{"formula": "surface reaction SiH4* → SiH3* + H* over Mo(110) in the presence of 1.7 adsorbed acac groups per nm²", "case": "1.75 nm² cell, acac: acetylacetonate", "xc": "harmonic transition-state theory on rev-vdW-DF2", "remark": "this method missed its lab check on clean surfaces' barriers; an adsorbed state may be short-lived; the search may have missed a lower arrangement of the layer; no saddle, as the path falls straight to the products", "log10(k_rev/s⁻¹) at 300 °C, per site at unit coverages": 7.6}